{"compound": "otherwise H-covered Si(001)-2×1", "system": "band of the symmetric Sn-H stretch of SnH3 bonded to Ge (one mode per cell) at the reacting site after the step SnH4(g) → SnH3* + H* (at the two atoms of one dimer (bare Ge and bare Ge)), 2.4 nm² cell", "method": "DFT (PBEsol)", "remark": "the product may have lower forms", "avg. bond length (stretching bonds) [angstrom]": 1.716}
{"compound": "amorphous SiO2 with 4.1 OH per nm²", "system": "band of the Si-C stretch of CH3 bonded to Si (mixed with the motion of the slab's own bonds; one mode per cell) at the reacting site after the step O-H* + SiMe3Cl → O-SiMe3* + HCl, 1.5 nm² cell", "method": "rev-vdW-DF2", "remark": "one small patch, and a learned potential made the glass; the product may have lower forms", "avg. bond length (stretching bonds) [angstrom]": 1.866}